Task: estimate the HSE06@PBE result for NaAlH4 [I-4m2, tetragonal].
Answer: calculated band gap 3.19 eV